DFT results

crystal  case  functional  remark  E_seg relative to a substitutional site in bulk Cu (negative if bound) [eV]
Mg at the Σ9 (114)[1-10] symmetric tilt grain boundary in fcc Cu  substituting for Cu on the boundary plane, one solute atom per 1.08 nm²  r²SCAN  this method missed its lab check  0.00